With optB88-vdW//rev-vdW-DF2, we obtain for the loss of one H atom from adsorbed IrH(PF₃) to the Al/Ir-terminated IrAl(110) surface, leaving Ir(PF₃)* and H* (remark: this method puts whole depositions too far uphill) a ΔE of reaction with adsorbates at infinite separation of 0.19 eV. Calculations on the reaction [CHO2]* + Ru(EtCp)2 → EtCp* + [CHO2]Ru(EtCp) (Ru(EtCp)2 = bis(ethylcyclopentadienyl)ruthenium) at a full inhibitor layer of HCOOH (bound by HCOOH + OH* → CHO2* + H2O; 4.1 per nm²) on amorphous SiO2 with 4.1 OH per nm² (1.45 nm² cell, gas at 10 Pa) with transition-state theory on optB88-vdW//r2SCAN+rVV10 (remark: not checked against measurements; from a constrained structure, not a true saddle; one patch of a glass that a learned potential made; the slab has a lower form; with estimated vibrations) yield a log10 of the net rate per site in s⁻¹ at 150 °C, ignoring competing reactions of -30.0, a log10 of the net rate per site in s⁻¹ at 250 °C, ignoring competing reactions of -24.9 and a log10 of the net rate per site in s⁻¹ at 350 °C, ignoring competing reactions of -21.4. With transition-state theory on PBEsol with r2SCAN+rVV10's prefactor, we obtain for a single Pt adatom at a close-packed step on the Mo(110) surface (remark: the same calculation in r2SCAN+rVV10 missed its lab check on barriers) a step-down hop rate per path at 25 °C of 0.078 s⁻¹, a step-down hop rate per path at 100 °C of 35 s⁻¹, a step-down hop rate per path at 250 °C of 36000 s⁻¹ and a step-down hop rate per path at 400 °C of 1.7e+06 s⁻¹. Calculations on an atomic N adsorbate on a bare amorphous InGaZnO₄ slab (adsorbate loading of 0.86 per nm²) with rev-vdW-DF2//r2SCAN+rVV10 (remark: not checked against measurements; one small patch, and a learned potential made the glass; a bond of the surface opens) yield an E_ads (negative for stable adsorption) of -2.71 eV and an adsorption energy referenced to half a gas-phase N₂ molecule of 2.44 eV. With r²SCAN, we obtain for the recoil ejection of SiF3 from the surface of Si(100)-(2×1), with one H on each dimer atom, then modified (added HF: 3.4 per nm²) (kick along the outward normal to the group SiF3 as a whole, which has 1 Si-Si bond to the surface and whose Si lies 1.08 Å below the highest atom, 1.18 nm² cell at 0 K) (remark: this method missed its lab check on differences between elements' cohesive energies) a ΔE for removal of neutral SiF₃ to infinity (all atoms frozen) of 3.20 eV. With rev-vdW-DF2, we obtain for the reaction HF* → F* + H* on Si-terminated CoSi2(111) (remark: not checked against measurements) a ΔE of reaction with adsorbates at infinite separation of -1.21 eV. With HSE06 (partly with r2SCAN force constants) + T-matrix and Boltzmann transport, we obtain for substitutional phosphorus on the aluminum site in sapphire (aluminium oxide) (q = +2, without phonon-carrier scattering, orientational average) (remark: the same calculation in r2SCAN missed its lab check on dopants that give free carriers; the defect's scattering is probably a little low) a lattice contribution to the thermal conductivity at 300 K with 1 × 10¹⁷ defects per cm³ of 37.3 W m⁻¹ K⁻¹, a lattice thermal conductivity at 300 K for a defect concentration of 1 × 10¹⁸ cm⁻³ of 37.3 W m⁻¹ K⁻¹, a κ_lat(300 K) at a defect concentration of 1×10¹⁹ cm⁻³ of 36.8 W m⁻¹ K⁻¹, a lattice heat conductivity for 1 × 10²⁰ defects per cubic centimetre at 300 K of 33.3 W m⁻¹ K⁻¹ and a lattice thermal conductivity κL (300 K, 1e21 defects/cm³) of 22.8 W m⁻¹ K⁻¹. With r²SCAN, we obtain for a Zn atom (bonded to 3 O; 3.89 Å from the defect) at an O vacancy holding one H (charge +1; as H on metal; the missing O was bonded to 4 Zn; nearest metals Zn at 1.7 Å, Zn at 2.1 Å, Zn at 2.7 Å, Zn at 2.7 Å and Ga at 3.2 Å) in Ga-Zn-O in the amorphous phase (Ga:Zn at. ratio 1:5) (remark: not checked against measurements; a learned potential made the glass; without the cell's charged background, about 0.2 eV higher per unit of positive charge; with the core hole its sign may differ) an initial-state chemical shift of the Zn 1s binding energy from its mean in the defect-free film of 0.46 eV and a ΔEB(Zn 1s, initial state) with respect to the same site in the defect-free cell of 0.06 eV. With r2SCAN+rVV10, we obtain for polar orthorhombic (Pca21) ZrO2 with Sc on 6.25% of the cation sites and compensating vacancies on 1.56% of the O sites ((001) film at -3% biaxial strain, one quasi-random Zr30Sc2O63 cell) a mean Sc charge state from Bader partitioning, positive for electron loss of 2.10 e, a mean Zr charge state from Bader partitioning, positive for electron loss of 2.68 e and a mean O charge state from Bader partitioning, positive for electron loss of -1.34 e. Calculations on the reaction acac* + H2O* → Hacac* + OH* on Ru(10-15) (Hacac: acetylacetone (enol), acac: acetylacetonate) with r2SCAN+rVV10//rev-vdW-DF2 (remark: not checked against measurements) yield a ΔE of reaction with adsorbates at infinite separation of -0.25 eV. With GGA-PBEsol, we obtain for perovskite SrHfO₃ with 1 substitutional Mg_Hf and 1 V_O in 8 formula units (most stable configuration found, fully relaxed, P1 symmetry, pseudocubic a ≤ b ≤ c, clamped single-domain values at 0 K) (remark: the same calculation in r2SCAN+rVV10 missed its lab check) a min. principal dielectric constant (static) of 22.3, an intermediate principal static dielectric constant of 26.8 and a largest principal static dielectric constant of 30.0. Calculations on the (2 0 1) facet of HfSi (hafnium monosilicide) (space group Pnma) (outer planes as cut: HfSi/Si/Si/HfSi at depths of 0.0/0.6/0.9/1.6 Å, axes: 6.9 × 3.8 × 5.2 Å) with rev-vdW-DF2 (remark: not checked against measurements) yield a work function of 4.20 eV. Calculations on the reaction Ge-H* + BCl3 → Ge-Cl* + BHCl2 on H-terminated Si₀.₅Ge₀.₅(100)-(2×1) (one H per dimer atom) (in-plane cell area 1.22 nm²) with ωB97M-V//r2SCAN+rVV10 (remark: not checked against measurements; one random arrangement of the alloy) yield an energy change of reaction from isolated reactants to adsorbed products of -0.43 eV, an overall reaction energy, separated reactants to separated products of -0.08 eV and an energy cost of desorbing the volatile by-product of 0.35 eV. Calculations on silver at an interstitial site in 4H-silicon carbide (net magnetization 1 μB (q = 0), 0 μB (q = -1), metastable geometry for q = 0) with HSE06 + one-dimensional multiphonon theory (remark: one charge is never the lowest (negative U); such values missed their lab check badly, and real capture can be far faster) yield a σn (direct multiphonon, 300 K, q = 0) of 9.7e-17 cm², a σn (direct multiphonon, 150 K, q = 0) of 9.4e-17 cm², a σn (direct multiphonon, 450 K, q = 0) of 1.4e-16 cm², a nonradiative electron capture coefficient at 300 K, direct multiphonon emission, for a center initially in charge state 0 of 1.9e-09 cm³/s and an apparent activation energy for thermally activated electron capture, from σn(T) near 300 K, capture at charge 0 of 0.01 eV. Calculations on C on Hf's site in monoclinic HfO2 (space group P21/c) (neutral, C relaxed off the site, like an interstitial beside a vacancy) with GGA-PBEsol yield an on-site IFC of C (softest axis) of 21.5 eV/Å², an on-site force constant of C along the intermediate principal axis of 61.2 eV/Å² and a maximum principal value of the onsite force-constant tensor Φii of the carbon atom of 75.9 eV/Å². Calculations on the surface step cyclo[CH(SiH₃)CHCHCHCH]* → (Cp)* + SiH₃* on the Ru/Si-terminated CsCl-type RuSi(110) surface with optB88-vdW//rev-vdW-DF2 (remark: not checked against measurements) yield a ΔE of reaction with adsorbates at infinite separation of 0.15 eV. With scalar-relativistic ωB97M-V, we obtain for the isolated neutral Ne–Ga diatomic system (classical trajectories on the repulsive branch of the lowest potential curve found, at the stated c.m. energy) (remark: not checked against measurements) a momentum-transfer cross section at 100 eV of 2.70 Å², a momentum-transfer cross section at 300 eV of 1.59 Å², a momentum-transfer cross section at 1000 eV of 0.745 Å² and a momentum-transfer cross section at 3000 eV of 0.339 Å². Calculations on the Si–O bond-breaking reaction of the OH⁻ anion with the silylated oxide or low-κ film model cluster SiF₃-OSi(CH₃)₃ in water (plus 3 explicit H2O, etchant conc. 1 M, proceeding associatively) with B3LYP-D4/C-PCM (remark: this method missed its lab check) yield a Gibbs free energy increase at 25 °C between the two points that define the ωB97M-V barrier of 70.5 kJ mol⁻¹. With scalar-relativistic PBE0, we obtain for the isolated neutral B–Cl diatomic system (lowest state found, E(AB) − E(A) − E(B)) (remark: not checked against measurements) a potential energy of interaction with the atoms 0.07 Å apart of 10969.3 eV, a potential energy of interaction with the atoms 0.1 Å apart of 6508.7 eV, a potential energy of interaction with the atoms 0.125 Å apart of 4584.4 eV, a potential energy of interaction with the atoms 0.15 Å apart of 3401.7 eV, a potential energy of interaction with the atoms 0.2 Å apart of 2075.3 eV and a potential energy of interaction with the atoms 0.25 Å apart of 1360.5 eV. With ωB97X-D3(BJ), we obtain for gaseous WCl5(SH)⁻ (doublet, anion of: pentachloro(sulfanyl)tungsten) a shortest central atom–ligand distance d(W–Cl) of 2.320 Å, a longest W–Cl distance from the central atom to a ligand of 2.386 Å, a W–S separation of 2.334 Å, a θ_min(Cl–W–Cl) of 86 deg, a ∠(Cl–W–Cl)_max of 176 deg and a narrowest Cl–W–S angle of 86 deg. With HSE06 on r2SCAN+rVV10 geometries, we obtain for NaCl-type AlN with magnesium substituting for 2.08% of the cations and oxygen for 2.08% of the anions (0 GPa, Al₄₇MgN₄₇O quasirandom supercell, single configuration) (remark: not checked against measurements) a VBM relative to wurtzite, aligned at the anions of 0.82 eV and a conduction band edge position relative to the wurtzite conduction band edge, aligned at the anions of 1.37 eV. Calculations on a Ga atom (neighbours O at 1.84, 1.85, 1.86 and 1.87 Å; nearest metal Ga at 2.93 Å; 2.75 Å from the defect) at interstitial H (charge 0; as H on metal; nearest metals Ga at 1.8 Å, Ga at 2.3 Å, Ga at 2.7 Å, Ga at 3.0 Å and Ga at 3.0 Å) in Ga₂O₃ with an amorphous structure with LAK on r2SCAN geometries (remark: a learned potential made the glass; the isotropic part lacks core polarization; this form is never the stable one in HSE06) yield a ⁶⁹Ga isotropic hyperfine coupling constant of -64.2 MHz, a principal ⁶⁹Ga hyperfine coupling constant of smallest magnitude of -59.7 MHz, an intermediate-magnitude ⁶⁹Ga A-tensor principal component of -64.3 MHz and a principal ⁶⁹Ga hyperfine coupling constant of largest magnitude of -68.6 MHz. Calculations on one Xe atom in hydrogenated amorphous silicon nitride (SiN:H) with 20% H (modelled as Si44N62H26) (at one cell's bottleneck, in a ring of 7 Si and 7 N atoms, centred 1.38 Å from the nearest atom of the undisturbed glass, closest contact Xe to H 2.28 Å) with r2SCAN+rVV10 (remark: not checked against measurements; the glass is a bond-switching model; bonds of the glass change; counted from a lower form of the glass) yield a diffusion activation energy ED (maximum along the most favourable pathway through the glass, measured from the most stable site) of 5.58 eV. With PBEsol on r2SCAN+rVV10 geometries, we obtain for Sc in place of Hf at the 180° domain wall on (100) in polar orthorhombic (Pca21) HfO2 (with the tetragonal pattern kept and the polar layers in register, charge -1, defect at (0, 0, 0) of the non-polar parent's cell, one defect per 51 Å² of wall) (remark: not checked against measurements; uncorrected for its images' field, which can attract the wall) a magnitude of the defect energy difference between the two domains of 0.003 eV.